Calculated properties

Compound, Space group, Case, Theory, Remark, Result
NiRu₃Os₆Cu₆Zn₂H₂, P3m1, -, r²SCAN, -, formation energy 0.02 eV per atom
Y₂Ru₂Sn, Immm, -, r²SCAN, -, formation energy -0.50 eV per atom
Al₂TeS₄, I4/m, H at an interstitial site, "r²SCAN, against HSE06's band edges", -, "donor ionization energy 1.13 eV; acceptor level above the VBM 1.44 eV; depth of the defect's deepest level from the nearer band edge 1.13 eV; ΔE_form(H_i, q = +1) at the VBM 0.28 eV"
Zr2Mo3C5, P63/mmc, dilute Cu solute, r²SCAN, -, E_sol(Cu) 1.56 eV; E_sol(Cu) at the solubility limit 1.56 eV; Cu solute misfit volume ΔV 8.9 Å3; change in heat of solution ΔH_sol on going from the elemental reference to saturation 0.00 eV
Cs₃PS₄, Pnma, (101) surface plane, r²SCAN, -, surface energy 0.21 J/m2
Lu₅Co₆Ni₅, Imm2, -, r²SCAN, -, formation energy -0.29 eV per atom
BiO2, C2/c, "ion: Cu, by: interstitial, directions: 1", "a search for hops corrected in HSE06 (with a learned potential, which alone relaxed some or all structures)", here with no correction for the supercell's size, "Em (Cu_i, lowest-barrier path, HSE06) 0.46 eV"
Y₂Ni₂O₇, Fd3̄m, "(211) surface plane, no spin", r²SCAN+U+rVV10, -, surface energy 1.98 J/m2